Compound; System; Functional; Remark; Result
gaseous TeCl(NHtBu); -; PBE0-D3(BJ); -; "dipole moment 2.93 D; E_HOMO -6.19 eV; calculated H-L gap 4.36 eV; E_ZPE 365.9 kJ mol⁻¹; S°(298 K) 418 J/(mol K); harmonic wavenumber of the strongest infrared band 527 cm-1"
amorphous In-Zn-O with In:Zn = 5:1; "In atom (bonded to 5 O; 3.29 Å from the defect) at an O vacancy (charge 0; the missing O was bonded to 3 In and 1 Zn; nearest metals In at 1.8 Å, Zn at 2.4 Å, In at 2.6 Å, In at 2.7 Å and In at 3.0 Å)"; r2SCAN; "such values missed their lab check, which had only other elements; a learned potential made the glass; it may ionize in a larger cell"; "C_Q(¹¹⁵In) 202 MHz; EFG tensor asymmetry 0.79"